DFT results

Task: estimate the SG4 result for Te1 Ti3 in Pm-3n, #223.
Answer: density of states N(E) averaged over approximately EF ± 0.4 eV 1.344 states/eV per atom

Task: estimate the optPBE-vdW result for an Ag substitutional on Mg in half-Heusler MgNiSb in F-43m, #216 (substituted fraction x = 1/8).
Answer: density of states N(E) averaged over approximately EF ± 0.4 eV 0.518 states/eV per atom